{"compound": "thermal Ir ALD on Ir(111) with (EtCp)Ir(COD) as the precursor and H2 as the co-reactant", "system": "doses: 10 Pa for 2 s then 100 Pa for 10 s, with 5 s purges, cod: 1,5-cyclooctadiene", "method": "a mean-field microkinetic model on rev-vdW-DF2 (worse than guessing on published processes)", "remark": "this model missed its lab check; the model has no sink for the precursor's carbon, so any that stays limits growth; no growth of Ir, with solid C favoured; that may be false, as this functional puts deposition too far uphill", "net Ir GPC at 200 °C [atoms/nm²]": 0.00, "net Ir GPC at 300 °C [atoms/nm²]": 0.052}
{"compound": "thermal ALD of IrSi on Si-terminated IrSi(011) (axes b < a < c) from IrCl(CO)3, then SiH2Cl2", "system": "doses: 10 Pa for 2 s then 100 Pa for 10 s, with 5 s purges", "method": "a mean-field microkinetic model on rev-vdW-DF2 (worse than guessing on published processes)", "remark": "this model missed its lab check; growth from the precursor alone may be false; the model has no sink for the precursor's carbon, so any that stays limits growth; some by-products' volatility is assumed; saturation is unsure, as dense layers rebuild the surface; self-limited growth; the amount may depend on the film's assumed reach", "net Ir GPC at 300 °C [atoms/nm²]": 13, "net Si GPC at 300 °C [atoms/nm²]": 13}